{"formula": "RhCl(PF3)2(a) → RhCl(PF3)(a) + PF3(a) on zinc-precovered rhodium (111) at 15.9 Zn nm⁻²", "case": "cell cross-section 1.57 nm^2", "xc": "harmonic transition-state theory on rev-vdW-DF2", "remark": "this method missed its lab check on clean surfaces' barriers; it may split as it lands; no saddle was found on the path; may be too fast, as any rise to the separated fragments isn't counted", "log10 of the rate constant of the forward reaction in s⁻¹ at 200 °C": 1.5, "log10 of the rate constant of the forward reaction in s⁻¹ at 300 °C": 3.9, "log10 of the rate constant of the forward reaction in s⁻¹ at 400 °C": 5.7}
{"formula": "the reaction AlH* → Al* + H* on Al-terminated NiAl(100)", "xc": "harmonic transition-state theory on r²SCAN+rVV10//rev-vdW-DF2", "remark": "the same calculation in rev-vdW-DF2 missed its lab check on barriers", "log10 of the rate constant of the forward reaction in s⁻¹ at 200 °C": 8.2, "log10 of the rate constant of the forward reaction in s⁻¹ at 300 °C": 9.1, "log10 of the rate constant of the forward reaction in s⁻¹ at 400 °C": 9.7, "log10 of the reverse rate constant in s⁻¹ at 300 °C, per site at unit coverages": 6.3}
{"formula": "(CH3)3CNH2* → (CH3)3CNH* + H* on acac-precovered Mo(110) (2.3 acac/nm²)", "case": "1.75 nm² cell, acac: acetylacetonate", "xc": "harmonic transition-state theory on r²SCAN+rVV10//rev-vdW-DF2", "remark": "the same calculation in rev-vdW-DF2 missed its lab check on clean surfaces' barriers; the layer has a lower arrangement that the search missed; the barrier may be too high, as the path starts above the reactants' lowest state; may be too fast, as any rise to the separated fragments isn't counted", "log10 of the rate constant of the forward reaction in s⁻¹ at 200 °C": 3.4, "log10 of the rate constant of the forward reaction in s⁻¹ at 300 °C": 5.1, "log10 of the rate constant of the forward reaction in s⁻¹ at 400 °C": 6.3}
{"formula": "reaction Ru(Me-amd)2(CO)2* → Ru(CH3NC(CH3)NCH2)(Me-amd)(CO)2* + H* on Ru(10-15) precovered with 5.9 Si per nm²", "case": "1.69 nm² cell, Me-amd: N,N'-dimethylacetamidinate", "xc": "harmonic transition-state theory on rev-vdW-DF2", "remark": "this method missed its lab check on clean surfaces' barriers; an adsorbed state may be short-lived; may be too fast, as any rise to the separated fragments isn't counted", "log10 of the rate constant of the forward reaction in s⁻¹ at 200 °C": 5.9, "log10 of the rate constant of the forward reaction in s⁻¹ at 300 °C": 7.3, "log10 of the rate constant of the forward reaction in s⁻¹ at 400 °C": 8.3}
{"formula": "reaction Ru(C6H6)(chd)* → Ru(C6H6)* + chd* on Al-terminated RuAl(100) precovered with 22.3 Ru per nm²", "case": "1.61 nm² cell, chd: 1,3-cyclohexadiene", "xc": "harmonic transition-state theory on RPBE//rev-vdW-DF2", "remark": "the surface itself rearranges; an adsorbate's ring lies on the surface, and has nearly left its metal; it may split as it lands; the search may have missed a lower arrangement of the layer; no saddle, and the path may rise further; may be too fast, as any rise to the separated fragments isn't counted", "log10 of the rate constant of the forward reaction in s⁻¹ at 200 °C": -1.8, "log10 of the rate constant of the forward reaction in s⁻¹ at 300 °C": 0.8, "log10 of the rate constant of the forward reaction in s⁻¹ at 400 °C": 2.7}
{"formula": "SiH2I2* → SiH2I* + I* over Si-terminated CoSi2(111) in the presence of 1.8 PF3 per nm²", "case": "cell cross-section 1.12 nm^2", "xc": "harmonic transition-state theory on optB88-vdW//rev-vdW-DF2", "remark": "the same calculation in rev-vdW-DF2 missed its lab check on clean surfaces' barriers", "log10 of the rate constant of the forward reaction in s⁻¹ at 200 °C": 5.7, "log10 of the rate constant of the forward reaction in s⁻¹ at 300 °C": 6.8, "log10 of the rate constant of the forward reaction in s⁻¹ at 400 °C": 7.6, "log10 of the reverse rate constant in s⁻¹ at 300 °C, per site at unit coverages": -0.9}
{"formula": "elementary step acac* + HCOOH* -> Hacac* + HCOO* on the Ir(100) surface", "case": "Hacac: acetylacetone (enol), acac: acetylacetonate", "xc": "harmonic transition-state theory on RPBE//rev-vdW-DF2", "remark": "the barrier may be too low, as DFT didn't follow the whole path; a lower minimum lies just before the saddle", "lg(k_f/s⁻¹) at 200 °C, site-normalised, unit coverages": 6.5, "lg(k_f/s⁻¹) at 300 °C, site-normalised, unit coverages": 7.3, "lg(k_f/s⁻¹) at 400 °C, site-normalised, unit coverages": 7.8}
{"formula": "*CH3NC(CH3)NCH → *CH3NC(CH3)NC + *H over Co(0001)", "xc": "harmonic transition-state theory on r²SCAN+rVV10//rev-vdW-DF2", "remark": "the same calculation in rev-vdW-DF2 missed its lab check on barriers", "log10 of the rate constant of the forward reaction in s⁻¹ at 200 °C": -0.3, "log10 of the rate constant of the forward reaction in s⁻¹ at 300 °C": 1.9, "log10 of the rate constant of the forward reaction in s⁻¹ at 400 °C": 3.4, "log10 of the reverse rate constant in s⁻¹ at 300 °C, per site at unit coverages": 0.1}
{"formula": "reaction HfCp(NH)Cl3* → HfCpCl3* + NH* on Hf/N-terminated HfN(100)", "xc": "harmonic transition-state theory on r²SCAN+rVV10//rev-vdW-DF2", "remark": "the same calculation in rev-vdW-DF2 missed its lab check on barriers", "log10 of the rate constant of the forward reaction in s⁻¹ at 200 °C": -10.0, "log10 of the rate constant of the forward reaction in s⁻¹ at 300 °C": -6.1, "log10 of the rate constant of the forward reaction in s⁻¹ at 400 °C": -3.4, "log10 of the reverse rate constant in s⁻¹ at 300 °C, per site at unit coverages": 6.0}
{"formula": "reaction ScCp3* → ScCp2* + (Cp)* on Al/Sc-terminated Al3Sc(111) precovered with 15.3 Al per nm²", "case": "cell cross-section 2.03 nm^2", "xc": "harmonic transition-state theory on optB88-vdW//rev-vdW-DF2", "remark": "the same calculation in rev-vdW-DF2 missed its lab check on clean surfaces' barriers; the surface itself rearranges; the layer rearranges into a higher form than its reference, and a lower one may exist; only an estimate, as no saddle converged; may be too fast, as any rise to the separated fragments isn't counted", "log10 of the rate constant of the forward reaction in s⁻¹ at 200 °C": 5.9, "log10 of the rate constant of the forward reaction in s⁻¹ at 300 °C": 7.0, "log10 of the rate constant of the forward reaction in s⁻¹ at 400 °C": 7.7, "log10 of the reaction probability per gas-surface collision at 300 °C": 0.0}
{"formula": "reaction between surface-bound SiH4 and one iodine adatom that leaves SiH3 and HI adsorbed on the Si-terminated (10-11) face of hexagonal MoSi2", "xc": "harmonic transition-state theory on rev-vdW-DF2", "remark": "this method missed its lab check on barriers; the surface itself rearranges; only an estimate, as no saddle converged", "lg(k_f/s⁻¹) at 200 °C, site-normalised, unit coverages": -3.4, "lg(k_f/s⁻¹) at 300 °C, site-normalised, unit coverages": -0.8, "lg(k_f/s⁻¹) at 400 °C, site-normalised, unit coverages": 0.9, "log10 of the reverse rate constant in s⁻¹ at 300 °C, per site at unit coverages": 5.8}
{"formula": "the reaction Si3H8* → SiH3SiHSiH3* + H* on Ni/Si-terminated NiSi(111) precovered with 6.9 Cl per nm²", "case": "1.16 nm² cell", "xc": "harmonic transition-state theory on RPBE//rev-vdW-DF2", "remark": "an adsorbed state may be short-lived; no saddle was found on the path; the reactant is unbound in this method, so this means little", "log10 of the rate constant of the forward reaction in s⁻¹ at 200 °C": -1.3, "log10 of the rate constant of the forward reaction in s⁻¹ at 300 °C": 1.1, "log10 of the rate constant of the forward reaction in s⁻¹ at 400 °C": 2.8}
{"formula": "surface reaction SiH3Cl_ad → SiH3_ad + Cl_ad on Si-terminated TaSi2(10-12) in the presence of 7.9 coadsorbed Br per nm²", "case": "cell cross-section 1.53 nm^2", "xc": "harmonic transition-state theory on rev-vdW-DF2", "remark": "this method missed its lab check on clean surfaces' barriers; the surface itself rearranges; an adsorbed state may be short-lived; the layer has a lower arrangement that the search missed; the layer rearranges into a higher form than its reference, and a lower one may exist; may include a further rebuilding of the surface", "log10 of the rate constant of the forward reaction in s⁻¹ at 200 °C": -8.7, "log10 of the rate constant of the forward reaction in s⁻¹ at 300 °C": -5.5, "log10 of the rate constant of the forward reaction in s⁻¹ at 400 °C": -3.3}